Computed values

## Na3CuVO4 (space group No. 63)
PBE+U results
magnetic moment: 0.0 μB/atom

## ZnCl2 (space group No. 166)
HSE03 results
calculated minimum direct band gap: 5.626 eV

## BaSrMo2O6 (space group Fm-3m)
DFT (PBEsol) results
length of lattice vector a: 7.980 Å
mass density: 6.704 g/cc
mean nearest-neighbour (NN) spacing: 2.160 Å

## SnGe3Si2N8 (space group No. 6), +2.4% strain along the [100] axis, no transverse cell relaxation
HSE06@PBE results
calculated minimum direct band gap: 3.345 eV